DFT results

the aqueous cleavage of the Sn-O bond of Sn(OH)3-OZn(OH)(H2O)2 (a cluster model of an oxide of In, Ga, Zn or Sn, such as IGZO or ITO) by HCl, 3 further explicit waters, etchant at 1 mol/L, its parts already together, a path on which the metal first binds the new group / ωB97M-V/SMD//B3LYP-D4 (remark: this method missed its lab check; includes the metal's uptake of water; the metal may hold too few waters; forms with a further bridge, which can be much lower, were left out) / Gibbs energy of the first transition state relative to the separated reactants (Sn-Cl forms, 25 °C): -126.2 kJ/mol / Gibbs energy of the product complex relative to the separated reactants (25 °C): -131.8 kJ/mol